DFT results

RPBE//rev-vdW-DF2 gives the reaction N2H4* → NH2NH* + H* on Ir(100) (remark: not checked against measurements) a reaction energy E_rxn, non-interacting separate adsorbates of -0.25 eV.